{"formula": "NiSi2", "sg": "Fm-3m", "case": "+2% biaxial strain in the (111) plane, other dimensions held", "xc": "SevenNet-l3i5 (machine-learned potential)", "strain energy per atom [meV/atom]": 9.945, "average in-plane stress (tensile positive) [GPa]": 5.601}
{"formula": "SrAg4PSb", "sg": "R3m", "case": "-3% biaxial strain in the (0001) plane, other dimensions held", "xc": "PET-OMat-S (machine-learned potential)", "strain energy per atom [meV/atom]": 21.54, "average in-plane stress (tensile positive) [GPa]": -5.616}
{"formula": "Ti2Na2Sb2O", "sg": "#139", "case": "(110) biaxial strain, ε∥ = +3.6%, ε⊥ = 0", "xc": "MACE-MPA-0 (machine-learned potential)", "strain energy per atom [meV/atom]": 19.30, "average in-plane stress (tensile positive) [GPa]": 3.667}
{"formula": "In3As2Sb", "sg": "#1", "case": "(010) biaxial strain, ε∥ = +2.25%, ε⊥ = 0", "xc": "DFT (PBEsol)", "remark": "doubtful: it relaxed to a cell whose proportions differ from the given one's by over 8%", "strain energy per atom [meV/atom]": 10.83, "average in-plane stress (tensile positive) [GPa]": 2.439}
{"formula": "Al2AsSb", "sg": "R3m", "case": "+4.5% shear strain between [1-100] and [0001]", "xc": "PBE+D3(BJ)", "strain energy per atom [meV/atom]": 4.886, "shearing stress [GPa]": 1.320}
{"formula": "zinc metasilicate", "sg": "#155", "case": "-1% (0001) biaxial strain", "xc": "MACE-MPA-0 (machine-learned potential)", "strain energy per atom [meV/atom]": 2.661, "average in-plane stress (tensile positive) [GPa]": -4.756}
{"formula": "Mg2AsCl", "sg": "#160", "case": "-3% (0001) biaxial strain", "xc": "PET-OMat-S+D3(BJ) (machine-learned potential)", "strain energy per atom [meV/atom]": 14.38, "average in-plane stress (tensile positive) [GPa]": -3.074}
{"formula": "K2BrI", "sg": "P4/mmm", "case": "+4.5% shear strain between [100] and [001]", "xc": "CHGNet 0.3.0 (machine-learned potential)", "strain energy per atom [meV/atom]": 0.071, "shearing stress [GPa]": -0.011}
{"formula": "palladium nickel germanide PdNiGe2", "sg": "#14", "case": "(001) biaxial strain, ε∥ = +3%, ε⊥ = 0", "xc": "SevenNet-0 (machine-learned potential)", "strain energy per atom [meV/atom]": 19.43, "average in-plane stress (tensile positive) [GPa]": 6.330}
{"formula": "germanium diselenide", "sg": "#122", "case": "+4.5% strain along the [001] axis, no transverse cell relaxation", "xc": "DFT (PBEsol)", "strain energy per atom [meV/atom]": 6.458, "σ_uniaxial (tensile > 0) [GPa]": 1.673}
{"formula": "InGa5P6", "sg": "Cm", "case": "+3% biaxial strain in the (001) plane", "xc": "PET-OMat-S+D3(BJ) (machine-learned potential)", "strain energy per atom [meV/atom]": 14.39, "average in-plane stress (tensile positive) [GPa]": 3.556}
{"formula": "SiGe", "sg": "P-6m2", "case": "-1.6% biaxial strain in the (0001) plane", "xc": "Tersoff (force field)", "strain energy per atom [meV/atom]": 7.011, "average in-plane stress (tensile positive) [GPa]": -3.364}